First-principles data

Na2BaNBr [P4/mmm], +2% biaxial strain in the (110) plane | PBE+D3(BJ) | theoretical band gap 0.00 eV